## TiW (space group Cmmm), -0.8% biaxial strain in the (010) plane
EAM (force field) results
remark: without LO-TO splitting
top optical phonon: 296 cm⁻¹

## InNaSe₂ (space group R3̄m)
PET-OMat-S+D3(BJ) (machine-learned potential) results
lowest optical phonon at the zone centre (negative if imaginary): 94.80 cm⁻¹

## BiSbTe₃, sheet
PBEsol+D3 results
calculated band gap: 0.8 eV

## Mo₄S₃Se₄Te (space group Pm)
GFN1-xTB (tight binding) results
remark: doubtful: it relaxed to a cell whose proportions differ from the given one's by over 8%
calculated smallest direct gap: 1.170 eV

## Al₂As₃Ga (space group P3m1), -1% biaxial strain in the (11-20) plane
PET-OMAD-S (machine-learned potential) results
energy relative to the unstrained cell: 1.987 meV/atom
mean in-plane stress, positive in tension: -1.394 GPa

## LiMn₂NaO₄ (space group P2), -2% uniaxial strain along [001]
PBEsol results
lattice constant a: 2.822 Å
lattice constant b: 5.933 Å
lattice constant c: 4.701 Å
density: 4.301 g/cm³
mean distance to the nearest neighbour: 1.970 Å
shortest distance from O to its first shell of neighbours: 1.873 Å

## In₂NiSn (space group P3m1), at 2 GPa
MACE-MPA-0 (machine-learned potential) results
volume: 22 Å³ per atom

## monoclinic cobalt diantimonide, +2.4% uniaxial strain along [100], other dimensions held
PBEsol results
mean distance to the nearest neighbour: 2.515 Å
shortest distance from Co to its first shell of neighbours: 2.490 Å
longest distance from Co to its first shell of neighbours: 2.597 Å